C substituting for O near the a-SiO<sub>2</sub>/a-InGaZnO<sub>4</sub> interface, 2.5 Å into the a-InGaZnO<sub>4</sub> from interface 2 by hybrid DFT (HSE06) (remark: one site in one model; one charge is only metastable; the glass itself may hold the carrier; includes a wider rearrangement of the stack; an unsure charge correction; its depth differs with its charge; this method missed its lab check) → (+4/-2) charge transition level above the VBM of amorphous InGaZnO<sub>4</sub> 2.67 eV
near-interface C_O plus H in an a-Al<sub>2</sub>O<sub>3</sub>/a-InGaZnO<sub>4</sub> stack, 6.9 Å into the a-InGaZnO<sub>4</sub> from interface 1 by TASK (remark: one site in one model; one charge is only metastable; the glass itself may hold the carrier; the passivant doesn't stay bonded at the defect; includes a wider rearrangement of the stack; an unsure charge correction; its depth differs with its charge; the same calculation in HSE06 missed its lab check) → (+7/+5) charge transition level above the VBM of amorphous InGaZnO<sub>4</sub> 2.72 eV